DFT results

amorphous InGaZnO4 of low density (4.75 g/cm³), O atom (bonded to 3 Ga; 3.65 Å from the defect) at interstitial H (charge +1; as a hydroxyl; nearest metals Zn at 2.6 Å, In at 2.6 Å, In at 2.7 Å, Ga at 3.3 Å and Ga at 3.6 Å)
functional: r2SCAN meta-GGA
remark: such values missed their lab check; a learned potential made the glass; includes a lasting rearrangement of the glass
¹⁷O QCC (C_Q): 5.10 MHz
EFG tensor asymmetry: 0.19

amorphous In-Ga-Zn oxide (In:Ga:Zn = 2:3:1), O atom (bonded to 1 In, 2 Ga and 1 Zn; 3.75 Å from the defect) at interstitial H (charge -1; as H on metal; nearest metals Zn at 1.6 Å, Ga at 2.6 Å, Ga at 2.7 Å, Ga at 3.1 Å and Ga at 3.1 Å)
functional: r2SCAN meta-GGA
remark: such values missed their lab check; a learned potential made the glass; usually not the lowest form at this charge; the sign means little, as η is near 1
¹⁷O QCC (C_Q): -3.31 MHz
EFG tensor asymmetry: 0.95

amorphous In-Zn mixed oxide with a molar In-to-Zn ratio of 1:1, O atom (bonded to 1 In and 3 Zn; 3.16 Å from the defect) at an O vacancy (charge +2; the missing O was bonded to 3 In and 1 Zn; nearest metals Zn at 2.1 Å, In at 2.2 Å, In at 2.5 Å, In at 2.7 Å and Zn at 3.4 Å)
functional: LAK on r²SCAN geometries
remark: such values missed their lab check; a learned potential made the glass; the sign means little, as η is near 1
¹⁷O QCC (C_Q): 3.82 MHz

a-In–Ga–Zn–O with cation ratio In:Ga:Zn = 1:4:1, O atom (bonded to 3 Ga; 3.25 Å from the defect) at an O vacancy (charge +2; the missing O was bonded to 1 In and 2 Ga; nearest metals Ga at 2.4 Å, In at 2.5 Å, Ga at 2.9 Å, Ga at 2.9 Å and Ga at 3.3 Å)
functional: r2SCAN meta-GGA
remark: such values missed their lab check; a learned potential made the glass
¹⁷O QCC (C_Q): 4.58 MHz
EFG tensor asymmetry: 0.41

amorphous In-Ga mixed oxide with a molar In-to-Ga ratio of 1:1, O atom (bonded to 1 In and 2 Ga at 1.81 to 2.34 Å), no defects, quench #4
functional: r2SCAN meta-GGA
remark: such values missed their lab check; a learned potential made the glass
¹⁷O QCC (C_Q): 5.70 MHz
EFG tensor asymmetry: 0.22

a-Ga$_{2}$O$_{3}$, O atom (bonded to 3 Ga; 3.25 Å from the defect) at an O vacancy (charge 0; the missing O was bonded to 3 Ga; nearest metals Ga at 1.6 Å, Ga at 1.6 Å, Ga at 1.9 Å, Ga at 3.4 Å and Ga at 3.5 Å)
functional: LAK on r²SCAN geometries
remark: such values missed their lab check; a learned potential made the glass
¹⁷O QCC (C_Q): 4.93 MHz

a-In–Ga–Zn–O with cation ratio In:Ga:Zn = 5:1:3, O atom (bonded to 4 In at 2.09 to 2.25 Å), no defects, quench #1
functional: HSE06 on r²SCAN geometries
remark: such values missed their lab check; a learned potential made the glass
¹⁷O QCC (C_Q): -1.98 MHz

a-In–Ga–Zn–O with cation ratio In:Ga:Zn = 4:2:3, O atom (bonded to 3 In; 3.57 Å from the defect) at an O vacancy holding one H (charge -1; as H on metal; the missing O was bonded to 3 In and 1 Zn; nearest metals In at 1.9 Å, In at 2.2 Å, In at 2.2 Å, In at 2.4 Å and Zn at 2.9 Å)
functional: r2SCAN meta-GGA
remark: such values missed their lab check; a learned potential made the glass; it may ionize in a larger cell; metals trap two of the electrons, and in HSE06 such forms are almost never as stable as charge +1
¹⁷O QCC (C_Q): 3.35 MHz
EFG tensor asymmetry: 0.88

a-In–Ga–Zn–O with cation ratio In:Ga:Zn = 10:1:1, O atom (bonded to 2 In and 1 Zn at 1.94 to 2.14 Å), no defects, quench #4
functional: HSE06 on r²SCAN geometries
remark: such values missed their lab check; a learned potential made the glass
¹⁷O QCC (C_Q): 4.37 MHz

amorphous Ga-Zn mixed oxide with a molar Ga-to-Zn ratio of 2:1, O atom (bonded to 1 Ga and 2 Zn; 3.88 Å from the defect) at interstitial H (charge -1; as a hydroxyl; nearest metals Zn at 2.6 Å, Zn at 2.6 Å, Zn at 2.6 Å, Zn at 2.7 Å and Zn at 2.7 Å)
functional: r2SCAN meta-GGA
remark: such values missed their lab check; a learned potential made the glass; metals trap two of the electrons, and in HSE06 such forms are almost never as stable as charge +1; includes a lasting rearrangement of the glass
¹⁷O QCC (C_Q): 5.42 MHz
EFG tensor asymmetry: 0.09

amorphous In-Ga-Zn oxide (In:Ga:Zn = 5:1:6), O atom (neighbours In at 2.07 Å (which has 5 O), In at 2.07 Å (5 O), In at 2.12 Å (5 O); 2.74 Å from the defect) at an O vacancy (charge +2; the missing O was bonded to 1 In, 1 Ga and 1 Zn; nearest metals Zn at 2.4 Å, Ga at 2.7 Å, In at 2.8 Å, Zn at 3.2 Å and Zn at 3.3 Å)
functional: LAK on r²SCAN geometries
remark: such values missed their lab check; a learned potential made the glass
¹⁷O QCC (C_Q): 3.68 MHz
EFG tensor asymmetry: 0.34

a-In–Ga–Zn–O with cation ratio In:Ga:Zn = 1:1:4, O atom (bonded to 1 Ga and 2 Zn; to 1 Ga and 3 Zn without the defect; 3.91 Å from the defect) at an O vacancy (charge 0; the missing O was bonded to 2 In and 2 Zn; nearest metals In at 1.8 Å, In at 2.2 Å, Zn at 2.4 Å, Zn at 3.0 Å and Zn at 3.4 Å)
functional: HSE06 on r²SCAN geometries
remark: such values missed their lab check; a learned potential made the glass; it may ionize in a larger cell
¹⁷O QCC (C_Q): -4.17 MHz

a-In–Ga–Zn–O with cation ratio In:Ga:Zn = 1:3:2, O atom (bonded to 2 In and 1 Ga; 3.83 Å from the defect) at an O vacancy holding one H (charge +1; as H on metal; the missing O was bonded to 1 In, 1 Ga and 1 Zn; nearest metals Zn at 1.8 Å, In at 2.2 Å, Ga at 2.7 Å, Zn at 3.3 Å and Zn at 3.7 Å)
functional: LAK on r²SCAN geometries
remark: such values missed their lab check; a learned potential made the glass
¹⁷O QCC (C_Q): 3.59 MHz

a-In–Ga–Zn–O with cation ratio In:Ga:Zn = 1:3:6, O atom (bonded to 4 Zn; 3.40 Å from the defect) at an O vacancy (charge +2; the missing O was bonded to 1 Ga and 2 Zn; nearest metals Zn at 1.9 Å, Ga at 2.4 Å, Zn at 2.5 Å, Ga at 2.8 Å and Zn at 3.6 Å)
functional: HSE06 on r²SCAN geometries
remark: such values missed their lab check; a learned potential made the glass
¹⁷O QCC (C_Q): -2.76 MHz

a-In–Ga–Zn–O with cation ratio In:Ga:Zn = 3:1:2, O atom (bonded to 2 In and 1 Ga at 1.87 to 2.23 Å), no defects, quench #3
functional: r²SCAN with semicore states
remark: such values missed their lab check; a learned potential made the glass
¹⁷O QCC (C_Q): 5.13 MHz

amorphous In-Zn oxide (In:Zn = 1:2), O atom (bonded to 1 In and 3 Zn; 3.20 Å from the defect) at interstitial H (charge -1; as a hydroxyl; nearest metals Zn at 2.3 Å, Zn at 2.6 Å, Zn at 2.6 Å, Zn at 2.6 Å and Zn at 2.7 Å)
functional: r2SCAN meta-GGA
remark: such values missed their lab check; a learned potential made the glass; it may ionize in a larger cell; metals trap two of the electrons, and in HSE06 such forms are almost never as stable as charge +1; the sign means little, as η is near 1
¹⁷O QCC (C_Q): 2.49 MHz
EFG tensor asymmetry: 0.99